{"formula": "TiN", "xc": "the RPA on formation and cohesion (on r2SCAN's orbitals)", "remark": "from hcp Ti", "formation energy by the RPA [eV per atom]": -1.76, "measured": "formation enthalpy -337.9 kJ/mol (B1, 298.15 K)"}
{"formula": "chalcopyrite MgSiAs2", "sg": "I-42d", "xc": "r2SCAN+rVV10", "volume [Å³/atom]": 23.2}